DFT results

compound; symmetry; case; method; remark; result
GaFeRuHf; F-43m; -; HISS; -; "density of states within about 0.2 eV of the Fermi level 0.406 states/eV per atom; spin polarisation near the Fermi level -86.17 %; largest spin moment on one atom 1.692 μB"
AgMo5(100) surface; P2/m; thickness t = 10.7 Å; HSE06; -; density of states within about 0.2 eV of the Fermi level 0.560 states/eV per atom
MgPt2In; I4/mmm; -; LDA; -; "density of states within about 0.2 eV of the Fermi level 0.271 states/eV per atom; mean Fermi velocity 9.269 10⁵ m/s"
La2Cu6P3; P-62m; (10-10) surface, 6.2 Å film; HSE06; -; density of states within about 0.2 eV of the Fermi level 0.249 states/eV per atom
B2 AlOs; -; -; PBEsol; -; "density of states within about 0.2 eV of the Fermi level 0.635 states/eV per atom; mean Fermi velocity 7.103 10⁵ m/s"
Ga2AuSc3; P4/mmm; -; HSE06; doubtful; density of states within about 0.2 eV of the Fermi level 0.437 states/eV per atom
La4SrSe5(100) surface; I4/mmm; thickness t = 8.5 Å; vdW-DF3-opt1; -; density of states within about 0.2 eV of the Fermi level 0.669 states/eV per atom
neptunium monotelluride(110) surface; Fm-3m; thickness t = 8.6 Å; r2SCAN; -; "density of states within about 0.2 eV of the Fermi level 0.720 states/eV per atom; spin polarisation near the Fermi level 49.70 %; largest spin moment on one atom 4.363 μB"